DFT results

r2SCAN+rVV10 predicts that NbRh2NaO6 (#62) has a density of 6.18 g/cm³, a decomposition energy ΔEd (compound minus competing phases) of 40 meV per atom and a cohesion energy of 5.49 eV per atom.